Computed values

crystal  symmetry  system  method  calculated VBM–CBM gap [eV]
rhombohedral ordered In0.5Ga0.5S  R3m  isolated sheet, 2 layers  PBE+D3  1.5